DFT results

gas-phase dissociative ionization e⁻ + SnCl3(SMe) → SnCl3 + SMe⁺ (rearranged) + 2 e⁻ by ωB97M-V//ωB97X-D3(BJ) (remark: not checked against measurements) => thermodynamic threshold (T = 0 K) 10.59 eV
zinc-blende SiGe, vanadium interstitial defect, an ordered alloy, charge +2, spin 3/2, about Td symmetry, nucleus: Si with 4 Ge at 2.40 Å, 6.07 Å from the atom with the most spin, mean of 12 alike by r²SCAN on HSE06 geometries (remark: the isotropic part lacks core polarization) => isotropic HFCC of ²⁹Si -1.29 MHz, axial spin-dipolar term b of the ²⁹Si A-tensor (A∥ = a_iso + 2b) -0.22 MHz
amorphous Ga-Zn oxide (Ga:Zn = 1:1), O atom (bonded to 1 Ga and 2 Zn; 2.83 Å from the defect) at an O vacancy (charge 0; the missing O was bonded to 1 Ga and 3 Zn; nearest metals Zn at 1.6 Å, Zn at 1.6 Å, Zn at 1.9 Å, Ga at 2.2 Å and Ga at 3.2 Å) by DFT (r2SCAN) (remark: not checked against measurements; a learned potential made the glass; with the core hole its sign may differ) => O 1s binding energy shift without final-state effects, relative to the O average in the defect-free film 0.37 eV, defect-induced initial-state shift in the O 1s binding energy of the same atom 0.23 eV
silicon, Zn_Si–Te_Si complex, charge +1, spin 1/2, about Cs symmetry, nucleus: Si with 3 Si at 2.32 to 2.36 Å and 1 Zn at 2.39 Å, with the most spin, mean of 2 alike by DD-PBE0 on HSE06 geometries (remark: probably depends on the cell's size; the isotropic part lacks core polarization) => isotropic HFCC of ²⁹Si -31.7 MHz, axial spin-dipolar term b of the ²⁹Si A-tensor (A∥ = a_iso + 2b) -15.7 MHz
a shorted capacitor of polar (Pca21) ZrO2 (001) between WSi2(110) electrodes, 8 cation planes thick, tetragonal WSi2 strained to fit the film, abrupt single-domain model, polarization counted from cubic fluorite by LDA on r²SCAN+rVV10 geometries (remark: the same calculation in r2SCAN+rVV10 missed its lab check; the electrode is strained by up to 7.2%; includes any change in the interface's bonding) => switching-induced shift of the electron injection barrier (P away from minus toward the electrode) -1.00 eV
Ru(cyclo[CCHCHCHCH]) adsorbed on Al/Ru-terminated RuAl(110) by r²SCAN+rVV10//rev-vdW-DF2 (remark: the same calculation in rev-vdW-DF2 missed its lab check; an adsorbate's ring lies on the surface, and has nearly left its metal; the slab's lower magnetic state isn't used) => E_form (ref. Ru(s), CH₄(g), H₂(g)) 6.09 eV
polar o-Hf₀.₅Zr₀.₅O₂ with 3.12% of the cations replaced by Sr and 1.56% of the O sites left vacant as compensation, on a (001) polar-phase template at +1% epitaxial strain, in its own energetically favored orientation, one Zr₁₆Hf₁₅SrO₆₃ quasirandom configuration by r²SCAN+rVV10 => mean Bader charge on Sr atoms 1.59 e, mean Bader charge on Hf atoms 2.73 e, mean Bader charge on Zr atoms 2.69 e, mean Bader charge on O atoms -1.36 e
a-InGaZnO₄ (low density, 5.24 g/cc), Ga atom (neighbours O at 1.84, 1.86 and 1.96 Å; nearest metal Zn at 2.74 Å; 1.85 Å from the defect) with the most spin in its sphere at an O vacancy holding one H (charge 0; as H on metal; the missing O was bonded to 2 Ga and 1 Zn; nearest metals Zn at 1.6 Å, Ga at 1.9 Å, Ga at 2.7 Å, Zn at 2.8 Å and Zn at 3.6 Å) by HSE06 on r²SCAN geometries (remark: a learned potential made the glass; this form is never the stable one in HSE06) => atomic s spin population ρs in the PAW sphere 0.140 electrons, p contribution to the atom's net spin in its projector augmented-wave (PAW) sphere 0.129 electrons, d-projected spin population within the atomic PAW sphere 0.007 electrons
tantalum nitride [P-6m2, hexagonal], iodine interstitial migration, resting configuration: I substituting for N, displaced N atom pushed off its site, minimum-diffusivity direction [001] by RPBE + harmonic transition-state theory on rescaled r²SCAN geometries and vibrations (remark: not checked against measurements; the small cell strains the interstitial, raising its energy; the small cell strains the saddle, raising its energy; one saddle of the network is mostly a move of host atoms, with an assumed prefactor; a lower path may have been missed; most of the impurity would be trapped at vacancies, so a measured diffusivity would be lower) => log₁₀ D (D in m²/s) at 100 °C -97.1, log₁₀ D (D in m²/s) at 400 °C -57.0, log₁₀ D (D in m²/s) at 800 °C -38.4, diffusion activation energy Q (from the slope of the Arrhenius plot at 400 °C) 6.67 eV, log10 D0 (D0 in m²/s, T = 400 °C) -7.1
isolated h-BN monolayer, one impact of a neutral 25 eV Ar atom, normally incident, impact parameters 0.08 Å (N, at the top) and 1.38 Å (B, at the top), 0 K, depth zero at the highest host atom, positive inward, negative outward by r²SCAN molecular dynamics (remark: one trajectory, not a mean) => slab KE at t = 103 fs 12.47 eV, slab KE at t = 144 fs 11.59 eV, slab KE at t = 351.3 fs 9.89 eV
SiO₂(101) (α-cristobalite, 4.9 single silanols/nm²), band of the bend of OH bonded to Si (one mode per cell) at the reacting site after the step O-H* + Hf(NEt2)4 → O-Hf(NEt2)3* + HNEt2, lateral cell size 1.6 nm² by r²SCAN+rVV10 (remark: such values missed their lab check in r2SCAN+rVV10; the product may have lower forms) => harmonic frequency ω 1231 cm-1
pristine β-Ga₂O₃(010), surface Ga atom (bonded to 3 O, and to N of the adsorbate; 0.2 Å below the adsorbate-free surface's top heavy atom; one of 3 alike) beside intact adsorbed Hf(NMe2)4, surface coverage 0.73 nm⁻² by PBEsol ΔSCF on r²SCAN+rVV10 geometries (remark: its lab check passed, but had no case like this; the surface is metastable, as it has a lower form; partly dissociated, with a bond stretched by over 18%; its calibration, in a metal, may not carry over; a bond of the surface opens) => Ga 2p3/2 binding energy (referenced to the vacuum level of the adsorbate-free surface, calibrated to one measured line) 1122.75 eV
niobium [Im-3m, cubic], Hf solute by PBEsol on r²SCAN geometries (remark: the same calculation in r2SCAN missed its lab check on differences between solutes) => activation energy for vacancy-mediated diffusion at equilibrium, referenced to the most stable site 3.15 eV
bare Cu(111), C atom (bonded to 3 H and Si; one of 2 alike) of intact adsorbed SiMe2(OMe)2, coverage 1.14 per nm² by RPBE ΔSCF on r²SCAN+rVV10 geometries (remark: its lab check passed, but had no case like this; the hole is probably overscreened in this small cell) => C 1s BE (vs. EF, one-point calibration to experiment) 284.87 eV
amorphous In-Ga-Zn-O (In:Ga:Zn = 2:3:1), O atom (bonded to 1 In and 2 Ga; 2.36 Å from the defect) at an O vacancy with one H 2.6 Å away (charge -1; as H on metal; the missing O was bonded to 3 In; the metals nearest to the vacant site are In at 1.5 Å, In at 2.0 Å, In at 2.3 Å, Ga at 3.1 Å and Zn at 3.2 Å) by LAK on r²SCAN geometries (remark: such values missed their lab check; a learned potential made the glass; metals trap two of the electrons, and in HSE06 such forms are almost never as stable as charge +1) => ¹⁷O quadrupolar coupling constant C_Q 4.86 MHz
BP (space group F-43m) doped with 6.7×10²⁰ cm⁻³ Te occupying 1.56% of the P sublattice, neutral dopants in a periodic supercell, undoped r2SCAN lattice parameters, without SOC by DFT (r2SCAN) (remark: not checked against measurements) => Fermi level position above the CBM (pristine host, same electron density, compensating jellium) 0.193 eV